Calculated properties

Na₃NpO₄(OH)₂ (Fdd2, no. 43), conduction electrons / r²SCAN+SOC (remark: The undoped crystal's own electrons and holes change the coefficient by 10 μV/K or more up to 10²⁰ per cm³ at 900 K, and the second set's often at heavier doping and lower temperature too. Those values, of which some even have their sign reversed, hang on the gap, and on giving electrons and holes the same relaxation time. r2SCAN usually makes a gap too narrow. HSE06 gives these bands a gap of 3.14 eV; The electrons are so heavy that they may hop rather than move in bands, which the calculation assumes) / Seebeck coefficient at room temperature and a carrier concentration of 1e+18 cm⁻³ -814 μV K⁻¹ / Seebeck coefficient at room temperature and a carrier concentration of 1e+19 cm⁻³ -616 μV K⁻¹ / Seebeck coefficient at room temperature and a carrier concentration of 1e+20 cm⁻³ -417 μV K⁻¹ / Seebeck coefficient at room temperature and a carrier concentration of 1e+21 cm⁻³ -212 μV K⁻¹
Zn2InSbO6 (R3), at 600 K / DFT (r2SCAN) / cutoff frequency for 50% of the phonon heat transport in 100 nm grains 72 cm^-1 / cutoff frequency for 90% of the phonon heat transport in 100 nm grains 233 cm^-1